Computed values

| crystal | space group | case | functional | computed band gap [eV] |
|---|---|---|---|---|
| MgMoF6 | P-31c | (0001) plane strained biaxially by -0.8% | HSE12s | 2.78 |